Computed values

We ran SevenNet-0+D3(BJ) (machine-learned potential) on ordered Ga0.5Al0.5As [P3m1] (+2% (0001) biaxial strain, out-of-plane dimension fixed) (remark: without LO-TO splitting) and found that its highest zone-center phonon is 293 cm⁻¹. We ran SevenNet-l3i5+D3(BJ) (machine-learned potential) on HfZrGe2O8 [I-4] (+1% (001) biaxial strain) and found that its energy relative to the unstrained cell is 2.737 meV/atom and its mean in-plane stress, positive in tension is 4.134 GPa. When CuAl3 [P4/mmm] is calculated with LAK, the density of states within about 0.2 eV of the Fermi level is 0.282 states/eV per atom and the energy relative to the C2/m structure is -31.32 meV/atom. When MgZn4S4Se [R3m] is calculated with MACE-MPA-0 (machine-learned potential), the volume is 21.5 Å³ per atom.